Calculated properties

amorphous SiO2 with 4.1 OH per nm², reaction O-[C3H9Si]* + WCl5 → O-WCl4* + [C3H9Si]Cl at a full inhibitor layer of (dimethylamino)trimethylsilane (bound by SiMe3(NMe2) + H* → SiC3H9* + C2H7N; 2.8 per nm²), 1.45 nm² cell by HSE06-D3(BJ)//r2SCAN+rVV10 (remark: not checked against measurements; one patch of a glass that a learned potential made; the slab has a lower form) => transition-state energy relative to the separated reactants 1.31 eV, ΔE‡ (from the adsorbed state) 2.03 eV, adsorbed-product state energy with respect to the isolated reactants 0.35 eV, reaction energy from the separated reactants to the separated products -0.08 eV
W (110), bare, reaction [S]* + HfCl4 → Cl* + [S]HfCl3* at a full inhibitor layer of butanethiol (bound by BuSH → C4H9* + S* + ½ H2; 2.7 per nm²), 1.48 nm² cell by r2SCAN+rVV10 (remark: not checked against measurements; an unconfirmed saddle; the top may be a constrained point on the way into the layer) => transition-state energy relative to the separated reactants -0.26 eV, ΔE‡ (from the adsorbed state) 0.33 eV
Ru (0001), bare, reaction [C5H6O2]H* + HfCp(NMe2)3 → [C5H6O2]Hf(C5H5)(NMe2)2* + HNMe2 (HfCp(NMe2)3 = (cyclopentadienyl)tris(dimethylamido)hafnium) at a full inhibitor layer of acetylacetone (enol) (bound by Hacac → C5H7O2* + ½ H2; 2.5 per nm²), less one molecule per cell,, 1.57 nm² cell by rev-vdW-DF2//r2SCAN+rVV10 (remark: not checked against measurements) => transition-state energy relative to the separated reactants -0.66 eV, ΔE‡ (from the adsorbed state) 0.27 eV, adsorbed-product state energy with respect to the isolated reactants -1.09 eV, reaction energy from the separated reactants to the separated products -0.72 eV
amorphous Al2O3 with 7.2×10¹⁴ OH/cm², reaction O-H* + GeH4 → O-GeH3* + H2, 1.11 nm² cell by optB88-vdW//r2SCAN+rVV10 (remark: r2SCAN+rVV10 missed its lab check on barriers; a higher saddle may lie on the way; a lower path may exist; one patch of a glass that a learned potential made; other bonds change too; the slab has a lower form) => transition-state energy relative to the separated reactants 1.25 eV
a-Si3N4 with 4.3 NH2/nm² and 4.3 NH/nm², reaction [C4H7O2]* + HfCl4 → Cl* + [C4H7O2]HfCl3 at a full inhibitor layer of butanoic acid (bound by nPrCOOH + NH2* → C4H7O2* + NH3; 4.3 per nm²), 1.16 nm² cell by rev-vdW-DF2//r2SCAN+rVV10 (remark: not checked against measurements; a higher saddle may lie on the way; an unconfirmed saddle; its edge-sharing tetrahedra may be unusually reactive; one patch of a glass that a learned potential made; the slab has a lower form) => transition-state energy relative to the separated reactants 1.94 eV, ΔE‡ (from the adsorbed state) 2.82 eV
amorphous HfO2 with 6.7×10¹⁴ OH/cm², reaction O-H* + MoCl5 → O-MoCl4* + HCl at a full inhibitor layer of acetylacetone (enol) (bound by Hacac + OH* → C5H7O2* + H2O; 3.3 per nm²), less one molecule per cell,, 1.19 nm² cell by HSE06-D3(BJ)//r2SCAN+rVV10 (remark: not checked against measurements; one patch of a glass that a learned potential made) => transition-state energy relative to the separated reactants -0.53 eV, transition-state energy difference between the inhibited and uninhibited surfaces (inhibited − uninhibited, each at its best site) 1.83 eV, adsorbed-product state energy with respect to the isolated reactants -1.69 eV, reaction energy from the separated reactants to the separated products -1.63 eV